Q: What does rev-vdW-DF2//r²SCAN+rVV10 give for the reaction [C6H6N]* + MoCl5 → Cl* + [C6H6N]MoCl4 at a full inhibitor layer of aniline (bound by aniline + OH* → C6H6N* + H2O; 4.6 per nm²) on hydroxylated monoclinic HfO2(-111), with 2.3 terminal OH and 2.3 bridging OH per nm² (1.31 nm² cell) (remark: not checked against measurements; a higher saddle may lie on the way; an unconfirmed saddle)?
A: The transition-state energy (relative to the separated reactants) is 2.82 eV and the activation barrier (from the adsorbed state) is 3.36 eV.

Task: estimate the r²SCAN+rVV10 result for the reaction CCTBA → Co2(CO)5(C6H10)* + CO* (CCTBA = dicobalt hexacarbonyl tert-butylacetylene) at a full inhibitor layer of aniline (bound by aniline → C6H6N* + ½ H2; 1.9 per nm²) on bare Ru(0001) (1.57 nm² cell) (remark: not checked against measurements; from a constrained structure, not a true saddle; the top may be a constrained point on the way into the layer).
Answer: transition-state energy (relative to the separated reactants) -1.10 eV and shift of the transition-state energy by the inhibitor (inhibited less uninhibited surface, each at its best site) 5.78 eV

Q: What does rev-vdW-DF2//r²SCAN+rVV10 give for the reaction Ru(EtCp)2 → C14H17Ru* + H* (by C-H scission; Ru(EtCp)2 = bis(ethylcyclopentadienyl)ruthenium) at a full inhibitor layer of butanoic acid (bound by nPrCOOH → C4H7O2* + ½ H2; 6.1 per nm²), less one molecule per cell, on bare Cu(111) (1.48 nm² cell) (remark: not checked against measurements; an unconfirmed saddle; the inhibitors move aside, over an unknown barrier)?
A: The transition-state energy (relative to the separated reactants) is 2.02 eV, the activation barrier (from the adsorbed state) is 2.49 eV and the shift of the transition-state energy by the inhibitor (inhibited less uninhibited surface, each at its best site) is 1.68 eV.

Task: estimate the rev-vdW-DF2//r²SCAN+rVV10 result for the reaction O-H* + Ru(EtCp)2 → O-Ru(EtCp)* + EtCpH (Ru(EtCp)2 = bis(ethylcyclopentadienyl)ruthenium) at a full inhibitor layer of (tert-butyl)(dimethylamino)dimethylsilane (bound by SiMe2(tBu)(NMe2) + H* → SiC6H15* + C2H7N; 2.1 per nm²), less one molecule per cell, on amorphous SiO₂ with 4.1 OH/nm² (simulation cell cross-section 1.45 nm²) (remark: not checked against measurements; a higher saddle may lie on the way; an unconfirmed saddle; one patch of a glass that a learned potential made; the slab has a lower form).
Answer: transition-state energy (relative to the separated reactants) 1.55 eV and activation barrier (from the adsorbed state) 2.35 eV